{"formula": "Pt₃Te₂ (10-11) surface", "sg": "R32", "xc": "the study of adsorption in HSE06 (starting from r²SCAN's structures)", "adsorption energy of H by HSE06 [eV]": -0.12, "adsorption energy of CO by HSE06 [eV]": -1.14, "adsorption energy of H less that of CO by HSE06 [eV]": 1.02}
{"formula": "cubic BaSnO3", "sg": "Pm-3m", "case": "(211) surface", "xc": "the study of adsorption in HSE06 (starting from r²SCAN's structures)", "adsorption energy of H by HSE06 [eV]": -0.68}